Simulation summary

r2SCAN gives an O atom (bonded to 3 In and 1 Ga; 2.60 Å from the defect) at an O vacancy holding one H (charge +1; as H on metal; the missing O was bonded to 2 In, 1 Ga and 1 Zn; nearest metals In at 2.1 Å, Zn at 2.2 Å, Ga at 2.2 Å, In at 2.8 Å and Ga at 3.3 Å) in amorphous InGaZnO4 (cooled at 3 K/ps) (remark: such values missed their lab check; a learned potential made the glass; includes a lasting rearrangement of the glass; the sign means little, as η is near 1) a ¹⁷O NMR quadrupolar coupling parameter C_Q of 3.35 MHz and a quadrupolar asymmetry of 0.97.